Computed values

crystal  symmetry  theory  remark  m_e* [m_0]
Ba2ZrTiS6  Fm-3m, No. 225  HLE17  doubtful  0.32
Li2RbPSe3S  Cm, No. 8  PBEsol  -  0.57
Na2ThCl6  P-31m, No. 162  HSE06+D3(BJ)  -  1.47
CaThI6  C2/m  HSE06+D3(BJ)  -  0.67
Sc2InYN4  P2/m, No. 10  LDA  -  0.25
NaScTe2  P-3m1, No. 164  LDA  -  0.66
NaAuP2  Cm, No. 8  r2SCAN  doubtful: it relaxed to a cell whose proportions differ from the given one's by over 8%  0.26
RbSiH3  P21/m, No. 11  SCAN+rVV10  -  0.73
NaMg2GaO4  I-42m  rSCAN  -  0.36
SnSi7C8  F-43m, No. 216  PBEsol  -  0.38
KLiO  P4/nmm  LDA  -  0.50
SrGeBr6  Fm-3m  PBEsol  doubtful: the gap is so narrow that the bands may be inverted  0.29
Al4BP5  R3m  HSE06  doubtful  0.23
NaCu2AsTe4  I-42m, No. 121  r2SCAN  -  0.08
BaPb2S3  P-3m1, No. 164  HSE06  -  0.26
Y2Sc3AgSe8  R3m, No. 160  PBEsol  -  0.58
MgGa2Se4  P-42m, No. 111  r2SCAN  -  0.18
Mg2CdZnS4  P-42m, No. 111  TASK  -  0.28
ScAl4Sb3P2  P1, No. 1  r2SCAN  doubtful  0.60
Al4GeSb2Te  I-42m, No. 121  r2SCAN  doubtful  0.26
SnBiO2Br  I4mm, No. 107  LDA  -  0.24
Ag2Al2SSe3  C2  PBEsol  -  0.15
Ba3CdO4  Cmmm  LDA (VWN)  -  0.31
Ba4N2HBr  R-3m, No. 166  PBEsol  -  0.72
Sr2MgBi2  Cmc21, No. 36  TASK  -  0.32
SnSi4Ge5  Imm2, No. 44  LDA  doubtful: the gap is so narrow that the bands may be inverted  0.26
CaLaZnSbO6  Cm, No. 8  PBEsol+U  -  0.44
MgCdZn4O6  P3m1, No. 156  r2SCAN  -  0.23
Na2LiAu3C6  R32, No. 155  vdW-DF2  -  0.34
MgCuP  P4/nmm, No. 129  TPSS  doubtful: the gap is so narrow that the bands may be inverted  0.47
Sr3NF3  Pm-3m, No. 221  r2SCAN+D3(BJ)  -  0.43
Ca2AlGaSb2O10  C2, No. 5  r2SCAN+D3(BJ)  -  0.39